PET-OMat, quasi-harmonic to first order (on a structure that the potential relaxed and DFT didn't) run on Yb3Mg (space group Pm-3m) finished: mean linear thermal expansion at 300 K by a learned potential = 13.8 10⁻⁶/K, mean linear thermal expansion from 300 to 1000 K by a learned potential = 14.1 10⁻⁶/K, mean Grüneisen parameter at 300 K by a learned potential = 1.19, thermal expansion along a at 300 K by a learned potential = 13.8 10⁻⁶/K, thermal expansion along b at 300 K by a learned potential = 13.8 10⁻⁶/K, thermal expansion along c at 300 K by a learned potential = 13.8 10⁻⁶/K
r2SCAN+rVV10 run on potassium germanium bromide (space group Pna21) finished: change of the mean refractive index with pressure = 117.31 10⁻³ per GPa, largest stress-optic coefficient = 100.43 per TPa, largest acousto-optic figure of merit for longitudinal sound = 386.28 10⁻¹⁵ s³/kg, largest Brillouin figure n⁷p²/ρv = 4845 10⁻⁹ m² s/kg
a calculation of effective masses (r2SCAN on HSE06+D3's structure, without spin-orbit coupling) run on La2CBr2 (space group R-3m) finished: mean hole mass = 2.01 mₑ, density-of-states mass of the electrons = 3.66 mₑ, electron mass in the lightest direction = 0.48 mₑ, electrons' distance to the next band at their edge = 2.24 eV, density-of-states mass of the holes = 5.47 mₑ, hole mass in the lightest direction = 1.39 mₑ
r2SCAN meta-GGA run on CaTe3 (space group Im-3m) finished: density = 5.31 g/cm³, energy above competing phases = 116 meV/atom, cohesive energy = 3.07 eV/atom, states at Fermi level = 0.32 per eV per atom
r2SCAN meta-GGA run on LiGa2SbO6 (space group Pmn21) finished: computed band gap = 3.24 eV
r2SCAN meta-GGA run on RaSbO3 (space group Fm-3m) finished: computed band gap = 0.99 eV
GGA-PBEsol run on TiRuTe (space group F-43m) finished: volume = 18.6 Å³ per atom
r2SCAN meta-GGA run on lead hydroxide chloride (space group Pnma) finished: formation energy = -1.29 eV per atom [measured: formation enthalpy = -1.194 eV/atom (laurionite)]